First-principles data

The reaction BH3(g) → BH2* + H* (dissociative adsorption) at the two atoms of one dimer (bare Si and bare Si) on clean (001) surface of silicon with 2×1 periodicity (2.36 nm² cell) was studied in rev-vdW-DF2//r²SCAN+rVV10 (remark: not checked against measurements), where its binding energy before reaction (negative if bound) equals -1.95 eV and its E(product) − E(separated reactants) equals -1.92 eV.